DFT results

hexagonal LaAu<sub>2</sub>Cd<sub>3</sub> in P6/mmm, No. 191; r2SCAN; net magnetic moment: 0.00 μB per atom
monoclinic Si<sub>2</sub>O(PO<sub>4</sub>)<sub>2</sub> in C2/m, No. 12; r2SCAN; net magnetic moment: 0.00 μB per atom
hexagonal Th<sub>2</sub>Be<sub>2</sub>I in P6<sub>3</sub>/mmc, No. 194; r2SCAN (remark: the magnetic order is undecided); net magnetic moment: 0.19 μB per atom
rhombohedral TlInCl<sub>2</sub> in R-3m, No. 166; r²SCAN+rVV10; net magnetic moment: 0.00 μB per atom